DFT results

## (101)-oriented alpha-cristobalite SiO2 with a silanol number of 4.9 OH/nm2 (all single silanols), reaction O-H* + BCl3 + H2O → O-BCl2* + HCl + H2O (first ligand exchange), 1.63 nm² supercell
transition-state theory on r2SCAN+rVV10 results
remark: this method missed its lab check on barriers; the products lie above the transition state
log₁₀ of the barrier-crossing rate constant (s⁻¹) from an intermediate at 100 °C: 7.7
log₁₀ of the barrier-crossing rate constant (s⁻¹) from an intermediate at 200 °C: 9.0
log₁₀ of the barrier-crossing rate constant (s⁻¹) from an intermediate at 300 °C: 9.9
log₁₀ of the barrier-crossing rate constant (s⁻¹) from an intermediate at 400 °C: 10.6